DFT results

We ran HSE06 hybrid DFT on AlGeNaO₄ (I4̄) and found that its magnetic moment is 0.00 μB per atom.
When Ag₃Al₃MgS₇ (R3) is calculated with r2SCAN meta-GGA, the magnetic moment is 0.00 μB per atom.
We ran r2SCAN meta-GGA on the (310) surface of K3BiO3 (I-43m) and found that its surface energy is 0.26 J/m².
When Al₁₂BaCd₄S₁₂Se₉ (Cm) is calculated with r2SCAN+rVV10, the magnetic moment is 0.00 μB per atom.
We ran r2SCAN meta-GGA on Cu₆S₂Se (Fd3̄m) and found that its calculated band gap is 0.00 eV.
We ran DFT-LDA on PtHgTl (P-62m) and found that its magnetic moment is 0.00 μB per atom.
We ran r2SCAN meta-GGA on Al2TaMo2N6 (Cmcm) and found that its density is 7.80 g/cm³, its energy above competing phases is 93 meV/atom, its cohesive energy is 6.05 eV/atom and its states at Fermi level is 0.19 per eV per atom.
When Co₆Ga₂N (I4/mmm) is calculated with r2SCAN meta-GGA, the largest atomic moment is 1.42 μB, the magnetisation is 0.00 T, the size of the spin polarisation at Fermi level is 0.00 % and the lead of parallel spins over the best other order is -29 meV per magnetic atom.
We ran r2SCAN meta-GGA on BFeRh (Cmcm) and found that its formation energy is -0.17 eV per atom.
When BBa₂BrO₃ (P3̄m1) is calculated with HSE06 hybrid DFT, the calculated band gap is 4.91 eV.
When AuCu3-type uranium trialuminide is calculated with r2SCAN meta-GGA, the mean energy of a set of vacancies is 2.18 eV.
In the lab, KTaO3 (Pm-3m) shows an electronic permittivity of 4.592. We ran r2SCAN meta-GGA on cubic potassium tantalate and found that its electronic permittivity by r2SCAN is 4.91.
We ran r2SCAN meta-GGA on MnReO5 (I-4) and found that its formation energy is -1.79 eV per atom.
When Na4Li5Mg6GaSb8O32 (I-4) is calculated with r2SCAN meta-GGA, the density is 4.59 g/cm³ and the cohesive energy is 4.49 eV/atom.
We ran r2SCAN meta-GGA on a (0001) slab of IrRe₃ (P6₃/mmc) and found that its work function is 4.96 eV.
We ran RPA, on RPBE's structures on a (001) slab of C₂OTi₆ (P4₂/mnm) (sites: 1) and found that its adsorption energy of H in the RPA is -1.12 eV.
When Mg2MnTiN4 (P2/m) is calculated with DFT (PBEsol), the shear modulus is 160 GPa and the Young's modulus is 381 GPa.
When a (011) slab of As₇Be₈EuNa₇O₃₂Si (P1) is calculated with r2SCAN meta-GGA (remark: may be polar), the surface energy is 0.74 J/m².
We ran the study of adsorption in HSE06 (starting from r2SCAN's structures) on a (0001) slab of Ag₅Cu (P6̄2m) and found that its adsorption energy of H by HSE06 is -0.01 eV, its adsorption energy of CO by HSE06 is -0.63 eV and its adsorption energy of H less that of CO by HSE06 is 0.61 eV.
When Ga₃Hg₅La₂ (Cmmm) is calculated with r2SCAN meta-GGA, the bulk modulus is 50 GPa.
When MnMoN₂ (Pbcm) is calculated with HSE06 hybrid DFT, the calculated band gap is 1.24 eV.
We ran r2SCAN+rVV10 on BiNa₃Te₃ (P2₁3) and found that its mean surface energy of the equilibrium shape is 0.38 J/m², its flatness of the equilibrium shape is 1, its elongation of the equilibrium shape is 1, its sphericity of the equilibrium shape is 0.96 and its formation energy of a 5 nm particle is -0.708 eV per atom.
When As₃Mn (Im3̄) is calculated with r2SCAN meta-GGA, the density is 5.61 g/cm³, the energy above competing phases is 61 meV/atom, the cohesive energy is 3.12 eV/atom and the states at Fermi level is 0.40 per eV per atom.
When CePd₆Rh (P4/mmm) is calculated with r2SCAN meta-GGA, the shear modulus is 47 GPa and the Young's modulus is 130 GPa.
We ran evGW0 from r2SCAN on Ca2BeZn3P4 (C2/m) and found that its least direct gap by evGW0 is 1.77 eV.
We ran r2SCAN+rVV10 on BaSSbTh (P4/nmm) and found that its surface energy of the lowest termination of the easiest face is 0.46 J/m² and its work function of the lowest termination of the easiest face is 1.19 eV.
When a (010) slab of Ba₃NTe (Cmcm) is calculated with r2SCAN meta-GGA, the surface energy is 0.16 J/m².
When Zn16MoSi15N32 (P1) is calculated with r2SCANh, the density is 5.03 g/cm³.
When the point defect Hᵢ in Al₉CsIr₂ (P6/mmm) is calculated with BEEF-vdW, the binding energy of one added H atom is 0.38 eV, the volume that one added H atom takes up is 3.4 Å³ and the change of the cell's net moment with one H atom added is 0.00 μB.
When a (211) slab of thallium(I) oxalate (Pbam) is calculated with r2SCAN+rVV10, the surface energy is 0.30 J/m².
We ran HSEsol on Cu₂Se₃Si (Cc) and found that its formation energy is -0.43 eV per atom.
When zirconium(IV) nitride (Fd3̄m) is calculated with r2SCAN meta-GGA, the electronic permittivity by r2SCAN is 8.93.